[GGA-PBEsol] Ti3TaCN3 [P4/mmm]: N(E) within ~0.2 eV of EF = 0.378 states/eV per atom, polycrystalline shear modulus in the Voigt-Reuss-Hill approximation = 210.1 GPa, modulus of elasticity (Hill average) = 514.5 GPa, C11 = 700.5 GPa, C12 = 118.0 GPa, C13 = 118.2 GPa
[LDA] AgBaGa2Zn [I-4m2, No. 119]: N(E) within ~0.2 eV of EF = 0.577 states/eV per atom
[rev-vdW-DF2] PtCuGa [P63/mmc]: N(E) within ~0.2 eV of EF = 0.297 states/eV per atom
[WC] Ge3La4Sn [Cm, No. 8], (010)-plane biaxial strain: -3%: N(E) within ~0.2 eV of EF = 0.956 states/eV per atom
[AM05] Sn2Cd3Se2Te3 [R3m], on the lattice of Sn2Ge3Se2Te3: N(E) within ~0.2 eV of EF = 0.205 states/eV per atom
[HSE] MoPd3 [R-3m, No. 166], +6.75% shear, axes [1-100] and [11-20]: N(E) within ~0.2 eV of EF = 0.676 states/eV per atom, average electron speed at the Fermi level = 5.791 10⁵ m/s, E(ε) − E(0) = 9.036 meV per atom, τ = 2.899 GPa
[OFR2] CdSb2 [P-3m1, No. 164]: N(E) within ~0.2 eV of EF = 0.415 states/eV per atom, average electron speed at the Fermi level = 8.495 10⁵ m/s
[mBEEF] Ge2PbSnTe6 [P312, No. 149], (0001)-plane biaxial strain: +0.5%: N(E) within ~0.2 eV of EF = 0.276 states/eV per atom
[LDA] Al2Cu3Y [P6/mmm, No. 191]: N(E) within ~0.2 eV of EF = 0.439 states/eV per atom
[GGA-PBEsol] CoCu2NPd [P4/mmm, No. 123] (remark: doubtful): N(E) within ~0.2 eV of EF = 0.696 states/eV per atom
[MS1] Ti2TaS5Se [P3m1], at 1.5 GPa: N(E) within ~0.2 eV of EF = 0.301 states/eV per atom
[GGA-PBEsol] AuMgPdPt [Pmmm, No. 47]: N(E) within ~0.2 eV of EF = 0.600 states/eV per atom, average electron speed at the Fermi level = 4.757 10⁵ m/s, isotropically averaged Drude plasma energy = 5.838 eV, ρ0λ averaged over transport directions = 9.971 10⁻¹⁶ Ω m²